Computed values

| compound | case | theory | remark | lower bound of log10 of the TiN(100)-to-SiO2 uptake-rate ratio at 150 °C | lower bound of log10 of the TiN(100)-to-SiO2 uptake-rate ratio at 250 °C | lower bound of log10 of the TiN(100)-to-SiO2 uptake-rate ratio at 350 °C | log10(r_TiN(100)/r_SiO2) upper bound (150 °C) | log10(r_TiN(100)/r_SiO2) upper bound (250 °C) | log10(r_TiN(100)/r_SiO2) upper bound (350 °C) |
|---|---|---|---|---|---|---|---|---|---|
| clean TiN(100) vs. a-SiO2 with 4.1 OH/nm² | initial uptake of bis(cyclopentadienyl)ruthenium after the inhibitor ethanol (100 Pa; a layer with a one-molecule gap in each cell wherever it stays), under 10 Pa of precursor | transition-state theory on rev-vdW-DF2//r²SCAN+rVV10 (no better than guessing on published processes) | this method missed its lab check on sticking probabilities; first steps on ideal surfaces, not a film's selectivity; one patch of a glass that a learned potential made; the limits are for a further step that takes 1 s or no time; the slab has a lower form; this approach missed its lab check on selectivity; uptake on TiN(100) may be too low | -19.6 | -19.1 | -18.6 | -7.8 | -7.1 | -6.6 |